* monoclinic Ni2Mn3O8 (nickel manganese oxide) [C2/m]: r2SCAN+U largest site-resolved magnetic moment 2.59 μB, spontaneous magnetization 0.45 T, FM stabilisation energy against the most favourable competing order -53 meV per magnetic atom
* rhombohedral Gd6IrO12 (gadolinium iridium oxide) [R-3]: r2SCAN largest site-resolved magnetic moment 6.83 μB, spontaneous magnetization 0.00 T, FM stabilisation energy against the most favourable competing order -9 meV per magnetic atom
* Sc4Co7Ge6 [Im-3m]: r2SCAN largest site-resolved magnetic moment 0.88 μB, spontaneous magnetization 0.00 T, modulus of the electron spin polarization P(E_F) 0.00 %
* triclinic Fe17O18 (iron oxide) [P-1]: r2SCAN+U largest site-resolved magnetic moment 3.91 μB, spontaneous magnetization 0.00 T, FM stabilisation energy against the most favourable competing order -46 meV per magnetic atom